Simulation summary

compound & space group & functional & result \\
\hline
Ta$_2$BC(111) slab & Cmcm & r²SCAN & work function 3.99 eV \\
Sr$_3$YbO$_4$ & Pm$\bar{3}$m & HSE06 & calculated E$_{gap}$ 1.74 eV \\
CsZr$_2$(AsO$_4$)$_3$ & R$\bar{3}$c & r2SCAN+rVV10 & electron DOS mass 1.86 m_0; hole DOS mass 9.90 m_0; minimum interband spacing to the next-higher band over near-edge electron states 0.03 eV; minimum directional electron effective mass 2.06 m_0; maximum directional electron effective mass 2.53 m_0; absolute CBM offset between spin channels 0.00 eV \\
Mn$_2$Co$_4$AlAs & I4$_1$/amd & r²SCAN & net magnetic moment μ 1.25 μ_B/atom \\